DFT results

Within ωB97X-D3(BJ), the gas-phase reaction InFI2 + HI → InI3 + HF is found to have an In–I internuclear separation for the new bond in the first-listed product of 2.60 angstrom, an In–I Mayer bond order in the first product (new bond) of 1.11, a Hirshfeld partial charge on the In atom of the first product of 0.42 e, a r_H–F (new bond in product 2) of 0.93 angstrom and a Mayer's bond order for the new hydrogen-fluorine bond in the second-listed product of 0.97.